DFT results

clean NiAl(110), reaction MoO2Cl2 → MoOCl2* + O* at a full inhibitor layer of butanethiol (bound by BuSH → C4H9S* + ½ H2; 6.5 per nm²), less one molecule per cell,, 0.92 nm² periodic slab, gas held at 10 Pa
functional: transition-state theory on optB88-vdW//r2SCAN+rVV10
remark: not checked against measurements; from a constrained structure, not a true saddle; the adsorbed precursor is ionized, so this holds only at about one per cell; the inhibitors move aside, over an unknown barrier; the rate leaves out the wait in a deeper state, so may be far too fast; the reference layer relaxed to a lower form; the top may be a constrained point on the way into the layer; with estimated vibrations
common logarithm of the net per-site reaction rate in s⁻¹ at 250 °C, competition from other reactions ignored: -0.7
common logarithm of the net per-site reaction rate in s⁻¹ at 400 °C, competition from other reactions ignored: -0.7
common logarithm of the net per-site reaction rate in s⁻¹ at 550 °C, competition from other reactions ignored: -0.6

amorphous HfO₂ with 6.7×10¹⁴ OH/cm², reaction O-H* + HfCpCl3 → O-Hf(C5H5)Cl2* + HCl (HfCpCl3 = trichloro(cyclopentadienyl)hafnium) at a full inhibitor layer of butanethiol (bound by BuSH + OH* → C4H9S* + H2O; 3.3 per nm²), less one molecule per cell,, 1.19 nm² periodic slab, gas held at 10 Pa
functional: transition-state theory on HSE06-D3(BJ)//r2SCAN+rVV10
remark: not checked against measurements; one patch of a glass that a learned potential made; with estimated vibrations
common logarithm of the net per-site reaction rate in s⁻¹ at 150 °C, competition from other reactions ignored: 1.3
common logarithm of the net per-site reaction rate in s⁻¹ at 250 °C, competition from other reactions ignored: 3.4
common logarithm of the net per-site reaction rate in s⁻¹ at 350 °C, competition from other reactions ignored: 3.9

bare Cu(111), reaction [C6H6N]* + Ir(MeCp)(chd) → MeCp* + [C6H6N]Ir(chd) (Ir(MeCp)(chd) = (1,3-cyclohexadiene)(methylcyclopentadienyl)iridium) at a full inhibitor layer of aniline (bound by aniline → C6H6N* + ½ H2; 5.4 per nm²), 1.48 nm² cell, gas at 10 Pa
functional: transition-state theory on rev-vdW-DF2//r2SCAN+rVV10
remark: not checked against measurements; a surface atom is drawn up, over an unknown barrier; an inhibitor lifts off the surface, over an unknown barrier; from a constrained structure, not a true saddle; the final products' energy is unknown; with estimated vibrations
common logarithm of the net per-site reaction rate in s⁻¹ at 150 °C, competition from other reactions ignored: -34.5
common logarithm of the net per-site reaction rate in s⁻¹ at 250 °C, competition from other reactions ignored: -28.0
common logarithm of the net per-site reaction rate in s⁻¹ at 350 °C, competition from other reactions ignored: -23.6

(2×1)-O/W(110) with 1/2 ML of O at 3-fold sites, reaction Hf(NMe2)4 → C8H23HfN4* + H* (by C-H scission, on the surface's metal atoms; Hf(NMe2)4 = tetrakis(dimethylamido)hafnium) at a full inhibitor layer of butanethiol (bound by BuSH → C4H9S* + ½ H2; 5.3 per nm²), 1.70 nm² periodic slab, gas held at 10 Pa
functional: transition-state theory on rev-vdW-DF2//r2SCAN+rVV10
remark: not checked against measurements; from a constrained structure, not a true saddle; the final products' energy is unknown; with estimated vibrations
common logarithm of the net per-site reaction rate in s⁻¹ at 150 °C, competition from other reactions ignored: -50.3
common logarithm of the net per-site reaction rate in s⁻¹ at 250 °C, competition from other reactions ignored: -42.1
common logarithm of the net per-site reaction rate in s⁻¹ at 350 °C, competition from other reactions ignored: -36.4